Simulation summary

| Crystal | System | Functional | Remark | Result |
|---|---|---|---|---|
| Si(100)-2×1 saturated with coadsorbed NH2 and H (one pair per dimer, all NH2 on one side of the row) | reaction N-H* + GaMe3 → N-GaMe2* + CH4 (first ligand exchange), calculated in a cell of 1.18 square nanometers | r2SCAN+rVV10 | not checked against measurements | energy change on reactant adsorption (adsorbed minus separated) -1.03 eV; energy of the separated products relative to the separated reactants -1.47 eV; reaction energy from isolated reactants to adsorbed products (before desorption) -1.64 eV; energy required to desorb the gaseous product 0.17 eV |
| silanol-terminated alpha-cristobalite SiO2 (101) surface, 4.9 OH nm⁻², all single silanols | etch step (*O)2SiF2 + CF2(g) → (*O)SiF2-CF2-*O (CF2 inserting into the Si-O back bond; once the site has reacted with 1 HF), simulation cell with a 1.63 nm² cross-section parallel to the surface | rev-vdW-DF2//r2SCAN+rVV10 | not checked against measurements | energy of adsorption before the reaction step (negative if bound) -0.38 eV; ΔE_rxn (separated reactants → product) -0.94 eV |